Computed values

compound & symmetry & method & conduction-band effective mass [m₀] \\
\hline
trigonal SrPb₂S₃ & P3̄m1 & MS0 & 0.27 \\